## Sr₂Sc₂CuAgTe₆ (Amm2, no. 38)
hybrid DFT (HSE06) results
energy of mixing from SrScCuTe3 and SrScAgTe3 in the Cmcm structure: 1.035 meV/atom